r2SCAN+U gives BaMn2(P2O7)2 [P-1] (at 300 K) a lattice thermal conductivity (a) of 3.5 W/(m K), a lattice thermal conductivity (b) of 3.5 W/(m K) and a lattice thermal conductivity (c) of 2.1 W/(m K). r2SCAN + SOC gives K2S5 [P212121] a undoped Seebeck coefficient with scattering by density of states (900 K) of -874 μV/K. r2SCAN + SOC predicts that electron transport in Bi5CuS8 [C2] (remark: The undoped crystal's own electrons and holes change the coefficient by 10 μV/K or more up to 10¹⁹ per cm³ at 300 K, up to 10²⁰ at 600 K and up to 10²⁰ at 900 K, and the second set's often at heavier doping and lower temperature too. Those values hang on the overlap, and on giving electrons and holes the same relaxation time. r2SCAN can close a real gap. HSE06 gives these bands a gap of 0.32 eV) has a Seebeck coefficient at 900 K (doping 1e+18 per cm³) of -23 μV/K, a Seebeck coefficient at 900 K (doping 1e+19 per cm³) of -28 μV/K and a Seebeck coefficient at 900 K (doping 1e+20 per cm³) of -60 μV/K. r2SCAN+U and HSE06 gives Sr3CrSbO7 [I4mm] a largest shear thickness coupling k2 of 1.3 %, a largest clamped film e31f of 0.13 C/m² and a largest harvesting figure of 0.13 GPa.